{"formula": "Ru", "sg": "Fm-3m, no. 225", "case": "slip by 1/6[11-2] on the (111) plane, ε∥ = +2% (biaxial, in-plane, tension positive)", "xc": "r²SCAN", "Burgers vector magnitude of the slip [Å]": 1.576}
{"formula": "IrAl", "sg": "Pm-3m, no. 221", "case": "slip by 1/2[1-11] on the (110) plane, compressed by 3% perpendicular to the plane, with the work term for that constant stress included", "xc": "r²SCAN", "Burgers vector magnitude of the slip [Å]": 2.593}
{"formula": "GaP", "sg": "F-43m, no. 216", "case": "slip by 1/2[1-10] on the (111) plane, shuffle set, εxx = εyy = −2% with x and y in the slip plane", "xc": "r²SCAN", "Burgers vector magnitude of the slip [Å]": 3.778}
{"formula": "Si", "sg": "Fd-3m, no. 227", "case": "slip by 1/2[1-10] on the (111) plane, shuffle set, free-hole concentration of 2×10²⁰ cm⁻³", "xc": "r²SCAN", "Burgers vector magnitude of the slip [Å]": 3.850}
{"formula": "Zr", "sg": "P63/mmc, no. 194", "case": "slip by 1/3[1-100] on the (0001) plane, 3% tensile strain normal to the plane, including the work done against the constant normal stress", "xc": "r²SCAN", "Burgers vector magnitude of the slip [Å]": 1.873}
{"formula": "PdGe", "sg": "Pnma, no. 62", "case": "[010](001) slip, interplanar spacing at the slip plane 0.98 Å, lattice parameters b < a < c", "xc": "r²SCAN", "Burgers vector magnitude of the slip [Å]": 3.563}
{"formula": "SiC", "sg": "P63mc, no. 186", "case": "slip by 1/3[1-100] on the (0001) plane, 6H polytype, glide set, n = 10×10²⁰ cm⁻³ (free electrons)", "xc": "r²SCAN", "Burgers vector magnitude of the slip [Å]": 1.777}
{"formula": "Ga2O3", "sg": "R-3c, no. 167", "case": "slip by 1/3[11-20] on the (0001) plane, interplanar spacing 0.59 Å at the slip plane", "xc": "r²SCAN", "Burgers vector magnitude of the slip [Å]": 4.986}
{"formula": "ZrB2", "sg": "P6/mmm, no. 191", "case": "slip by 1/3[2-1-10] on the (01-11) plane, interplanar spacing 1.45 Å at the slip plane", "xc": "r²SCAN", "Burgers vector magnitude of the slip [Å]": 3.167}
{"formula": "Al3Sc", "sg": "Pm-3m", "case": "slip by 1/2[1-10] on (111), between atomic planes 2.34 Å apart, under 2% tensile biaxial strain in the plane", "xc": "r²SCAN", "Burgers vector magnitude of the slip [Å]": 2.948}
{"formula": "AlAs", "sg": "F-43m, no. 216", "case": "slip by 1/6[11-2] on the (111) plane, glide-set plane, n-type with a carrier density of 10×10²⁰ cm^-3", "xc": "r²SCAN", "Burgers vector magnitude of the slip [Å]": 2.318}
{"formula": "InN", "sg": "P63mc, no. 186", "case": "slip by 1/3[1-100] on the (0001) plane, glide set, 3% normal compression of the slip plane, enthalpy-type fault energy at the fixed normal stress this strain produces", "xc": "r²SCAN", "Burgers vector magnitude of the slip [Å]": 2.048}
{"formula": "AlN", "sg": "P63mc, no. 186", "case": "slip by 1/3[1-100] on the (0001) plane, slip between the narrowly spaced planes (glide set), 2×10²⁰ valence-band holes per cubic centimetre", "xc": "r²SCAN", "Burgers vector magnitude of the slip [Å]": 1.794}
{"formula": "Sc", "sg": "P63/mmc, no. 194", "case": "slip by 1/3[1-100] on the (0001) plane", "xc": "r²SCAN", "Burgers vector magnitude of the slip [Å]": 1.922}
{"formula": "MoSi2", "sg": "I4/mmm", "case": "slip by [100] on (011), between atomic planes 0.95 Å apart, under 3% compressive strain along the plane's normal, counting the work against that constant stress", "xc": "r²SCAN", "Burgers vector magnitude of the slip [Å]": 3.202}
{"formula": "BeO", "sg": "P63mc, no. 186", "case": "slip by 1/3[2-1-10] on the (0001) plane, shuffle-type slip plane", "xc": "r²SCAN", "Burgers vector magnitude of the slip [Å]": 2.691}
{"formula": "Os", "sg": "P63/mmc", "case": "slip by 1/3[-12-10] on (10-10), under 2% tensile biaxial strain in the plane", "xc": "r²SCAN", "Burgers vector magnitude of the slip [Å]": 2.793}
{"formula": "WSi2", "sg": "I4/mmm, no. 139", "case": "[100](011) slip, cut at d = 0.97 Å, in-plane biaxial strain ε∥ = +2% (tension positive)", "xc": "r²SCAN", "Burgers vector magnitude of the slip [Å]": 3.276}
{"formula": "Re", "sg": "P63/mmc, no. 194", "case": "slip by 1/3[-12-10] on the (10-10) plane, ε∥ = +2% (biaxial, in-plane, tension positive)", "xc": "r²SCAN", "Burgers vector magnitude of the slip [Å]": 2.814}
{"formula": "InAs", "sg": "P63mc, no. 186", "case": "slip by 1/3[-12-10] on the (10-10) plane, interplanar spacing 2.49 Å at the slip plane", "xc": "r²SCAN", "Burgers vector magnitude of the slip [Å]": 4.311}
{"formula": "Zn", "sg": "P63/mmc, no. 194", "case": "slip by 1/3[-12-10] on the (10-10) plane", "xc": "r²SCAN", "Burgers vector magnitude of the slip [Å]": 2.604}
{"formula": "ZnTe", "sg": "F-43m, no. 216", "case": "slip by 1/2[1-10] on the (111) plane, shuffle-set slip, εzz = −3% (z along the slip-plane normal), with the work term for the corresponding constant stress", "xc": "r²SCAN", "Burgers vector magnitude of the slip [Å]": 4.324}
{"formula": "CoSn", "sg": "P6/mmm", "case": "slip by [0001] on (01-10), between atomic planes 1.51 Å apart", "xc": "r²SCAN", "Burgers vector magnitude of the slip [Å]": 4.190}
{"formula": "Ti2AlC", "sg": "P63/mmc, no. 194", "case": "slip by 1/3[11-20] on the (0001) plane, interplanar spacing 2.28 Å at the slip plane", "xc": "r²SCAN", "Burgers vector magnitude of the slip [Å]": 3.055}